First-principles data

Compound, Case, Method, Quadrupole coupling eQVzz/h of ³⁵Cl [MHz], Net spin on the atom (in its Voronoi cell) [electrons]
4H-SiC, "carbon-site chlorine, 4H polytype, charge +2, spin 1/2, on the hexagonal site of C, about Cs symmetry, nucleus: Cl with 4 Si at 2.26 to 2.50 Å, part of the defect, 2.5 Å from the atom with the most spin", r²SCAN on HSE06 geometries, 13.1, 0.019